First-principles data

Formula, Space group, Case, Theory, Remark, Result
HfSeS, P-3m1, -, optB88-vdW, without LO-TO splitting, highest zone-center phonon 320 cm-1
orthorhombic ordered Sn₀.₅Ge₁.₅SiN₄, Imm2, -, PET-OMat-S (machine-learned potential), -, volume 10.2 Å³/atom
hexagonal AlB₇N₈, P6̄m2, at 1 GPa, r2SCAN+D3(BJ), -, volume 9.5 Å³/atom
cubic NbN (niobium nitride), Fm3̄m, -, PBEsol, without LO-TO splitting, highest zone-center phonon 406 cm-1
RuMoCN, P-6m2, at 4 GPa, PBEsol, -, change in volume -1.122 %
tetragonal FeCoNi₂, I4̄m2, -, EAM (force field), -, shear modulus (Hill average) 63.11 GPa; Young's modulus (Hill average) 167.3 GPa; elastic constant C11 199.2 GPa; elastic constant C12 137.6 GPa; elastic constant C13 144.6 GPa; elastic constant C33 190.6 GPa
cubic Be₄PdZn, F4̄3m, -, PET-OMat-S (machine-learned potential), -, lowest optical phonon at the zone centre (negative if imaginary) 178.9 cm⁻¹
Ga2AlN3, P3m1, P3m1 order with 33% unlike pairs, r2SCAN, -, volume 11.1 Å³/atom
cubic Mg₃Ni₃As₄, P4̄3m, -, PBE, -, calculated band gap 0.00 eV
monoclinic ordered Sn₀.₅Si₀.₅O₂, P2₁, -, PBE, -, electron effective mass 0.62 m_e
monoclinic ordered W₀.₅Mo₀.₅Te₂, C2/m, +1.5% uniaxial strain along [010], rev-vdW-DF2, -, lattice constant a 28.72 Å; lattice constant b 3.589 Å; lattice constant c 6.106 Å; density 8.534 g/cm³; mean distance to the nearest neighbour 2.730 Å; shortest distance from W to its first shell of neighbours 2.730 Å
monoclinic ordered In₀.₅Al₀.₅GaO₃, Cm, +3.6% uniaxial strain along [100], r2SCAN, -, longest distance from In to its first shell of neighbours 2.037 Å; mean transverse strain -3.620 %